Within r²SCAN with spin–orbit coupling, valence-band holes in trigonal AgAsSeO6 (space group #149) (remark: The undoped crystal's own electrons and holes change the coefficient by 10 μV/K or more up to 10¹⁸ per cm³ at 600 K and up to 10¹⁹ at 900 K, and the second set's often at heavier doping and lower temperature too. Those values, of which some even have their sign reversed, hang on the gap, and on giving electrons and holes the same relaxation time. r2SCAN usually makes a gap too narrow. HSE06 gives these bands a gap of 1.97 eV) is found to have a highest power factor normalised by the relaxation time at 300 K of 45 ×10¹⁰ W/(m K² s), a highest power factor normalised by the relaxation time at 600 K of 72 ×10¹⁰ W/(m K² s) and a highest power factor normalised by the relaxation time at 900 K of 80 ×10¹⁰ W/(m K² s).

Within HSE06 with spin–orbit coupling, free carriers (electrons) in triclinic ZnIn3AsTe4 (space group #1) is found to have a maximum S²σ/τ at 300 K for abs(S) ≥ 100 μV/K of 1.2 ×10¹⁰ W/(m K² s) and a maximum S²σ/τ at 600 K for abs(S) ≥ 100 μV/K of 4.1 ×10¹⁰ W/(m K² s).

Within r²SCAN with spin–orbit coupling, free carriers (electrons) in rhombohedral ordered In0.5Al0.5Sb (space group #160) (remark: The undoped crystal's own electrons and holes change the coefficient by 10 μV/K or more up to 10¹⁸ per cm³ at 900 K, and the second set's often at heavier doping and lower temperature too. Those values hang on the gap, and on giving electrons and holes the same relaxation time. r2SCAN usually makes a gap too narrow. HSE06 gives these bands a gap of 0.91 eV) is found to have a maximum S²σ/τ at 300 K for abs(S) ≥ 100 μV/K of 9.2 ×10¹⁰ W/(m K² s) and a maximum S²σ/τ at 600 K for abs(S) ≥ 100 μV/K of 35 ×10¹⁰ W/(m K² s).

Within HSE06 with spin–orbit coupling, valence-band holes in tetragonal ZrGeO4 (space group #141) is found to have a highest power factor normalised by the relaxation time at 300 K of 28 ×10¹⁰ W/(m K² s), a highest power factor normalised by the relaxation time at 600 K of 54 ×10¹⁰ W/(m K² s) and a highest power factor normalised by the relaxation time at 900 K of 65 ×10¹⁰ W/(m K² s).

Valence-band holes in cubic Sr2RuH6 (space group #225) was studied in r²SCAN with spin–orbit coupling (remark: The holes are so heavy that they may hop rather than move in bands, which the calculation assumes), where its highest power factor normalised by the relaxation time at 300 K equals 3.5 ×10¹⁰ W/(m K² s), its highest power factor normalised by the relaxation time at 600 K equals 4.6 ×10¹⁰ W/(m K² s) and its highest power factor normalised by the relaxation time at 900 K equals 6.0 ×10¹⁰ W/(m K² s).

Valence-band holes in orthorhombic Sr2BiVO6 (space group #36) was studied in HSE06 with spin–orbit coupling, where its highest power factor normalised by the relaxation time at 300 K equals 8.9 ×10¹⁰ W/(m K² s), its highest power factor normalised by the relaxation time at 600 K equals 13 ×10¹⁰ W/(m K² s) and its highest power factor normalised by the relaxation time at 900 K equals 17 ×10¹⁰ W/(m K² s).

Within HSE06 with spin–orbit coupling, free carriers (electrons) in orthorhombic YOF (space group #62) is found to have a highest power factor normalised by the relaxation time at 300 K of 29 ×10¹⁰ W/(m K² s), a highest power factor normalised by the relaxation time at 600 K of 47 ×10¹⁰ W/(m K² s) and a highest power factor normalised by the relaxation time at 900 K of 55 ×10¹⁰ W/(m K² s).

Free carriers (electrons) in lonsdaleite Ge was studied in r²SCAN with spin–orbit coupling (remark: The undoped crystal's own electrons and holes change the coefficient by 10 μV/K or more up to 10¹⁸ per cm³ at 300 K, up to 10¹⁹ at 600 K and up to 10¹⁹ at 900 K, and the second set's often at heavier doping and lower temperature too. Those values hang on the gap, and on giving electrons and holes the same relaxation time. r2SCAN can close a real gap. HSE06 gives these bands a gap of 0.29 eV), where its highest power factor normalised by the relaxation time at 300 K equals 23 ×10¹⁰ W/(m K² s), its highest power factor normalised by the relaxation time at 600 K equals 71 ×10¹⁰ W/(m K² s) and its highest power factor normalised by the relaxation time at 900 K equals 140 ×10¹⁰ W/(m K² s).

Holes in ZnGeAsP (space group R3m) was studied in r²SCAN with spin–orbit coupling (remark: The undoped crystal's own electrons and holes change the coefficient by 10 μV/K or more up to 10²⁰ per cm³ at 300 K, up to 10²⁰ at 600 K and up to 10²⁰ at 900 K, and the second set's often at heavier doping and lower temperature too. Those values, of which some even have their sign reversed, hang on the overlap, and on giving electrons and holes the same relaxation time. r2SCAN can close a real gap. HSE06 gives these bands a gap of 0.04 eV), where its maximum S²σ/τ at 600 K for abs(S) ≥ 100 μV/K equals 20 ×10¹⁰ W/(m K² s) and its maximum S²σ/τ at 900 K for abs(S) ≥ 100 μV/K equals 31 ×10¹⁰ W/(m K² s).

Free carriers (electrons) in orthorhombic ordered SnSe0.5S0.5 (space group #31) was studied in HSE06 with spin–orbit coupling, where its maximum S²σ/τ at 300 K for abs(S) ≥ 100 μV/K equals 4.2 ×10¹⁰ W/(m K² s) and its maximum S²σ/τ at 600 K for abs(S) ≥ 100 μV/K equals 42 ×10¹⁰ W/(m K² s).

Within HSE06 with spin–orbit coupling, valence-band holes in monoclinic Ba3Zn2As4 (space group #12) is found to have a highest power factor normalised by the relaxation time at 300 K of 4.3 ×10¹⁰ W/(m K² s), a highest power factor normalised by the relaxation time at 600 K of 6.9 ×10¹⁰ W/(m K² s) and a highest power factor normalised by the relaxation time at 900 K of 7.6 ×10¹⁰ W/(m K² s).

Within HSE06 with spin–orbit coupling, valence-band holes in rhombohedral MgPtF6 (space group #148) (remark: The holes are so heavy that they may hop rather than move in bands, which the calculation assumes) is found to have a highest power factor normalised by the relaxation time at 300 K of 7.8 ×10¹⁰ W/(m K² s), a highest power factor normalised by the relaxation time at 600 K of 5.5 ×10¹⁰ W/(m K² s) and a highest power factor normalised by the relaxation time at 900 K of 4.0 ×10¹⁰ W/(m K² s).

Free carriers (electrons) in triclinic Mg4TiN4 (space group #2) was studied in r²SCAN with spin–orbit coupling, where its highest power factor normalised by the relaxation time at 300 K equals 3.1 ×10¹⁰ W/(m K² s), its highest power factor normalised by the relaxation time at 600 K equals 8.5 ×10¹⁰ W/(m K² s) and its highest power factor normalised by the relaxation time at 900 K equals 15 ×10¹⁰ W/(m K² s).

Within r²SCAN with spin–orbit coupling, free carriers (electrons) in trigonal SrV2O6 (space group #162) is found to have a highest power factor normalised by the relaxation time at 300 K of 22 ×10¹⁰ W/(m K² s), a highest power factor normalised by the relaxation time at 600 K of 41 ×10¹⁰ W/(m K² s) and a highest power factor normalised by the relaxation time at 900 K of 53 ×10¹⁰ W/(m K² s).

Valence-band holes in cubic Ca6ZrO8 (space group #225) was studied in HSE06 with spin–orbit coupling, where its highest power factor normalised by the relaxation time at 300 K equals 21 ×10¹⁰ W/(m K² s), its highest power factor normalised by the relaxation time at 600 K equals 31 ×10¹⁰ W/(m K² s) and its highest power factor normalised by the relaxation time at 900 K equals 35 ×10¹⁰ W/(m K² s).

Free carriers (electrons) in hexagonal diamond Si was studied in HSE06 with spin–orbit coupling, where its maximum S²σ/τ at 300 K for abs(S) ≥ 100 μV/K equals 17 ×10¹⁰ W/(m K² s) and its maximum S²σ/τ at 600 K for abs(S) ≥ 100 μV/K equals 82 ×10¹⁰ W/(m K² s).